Calculated properties

tetragonal Au₅SbSi (P4/mmm) | HSE06 | calculated band gap 0.0 eV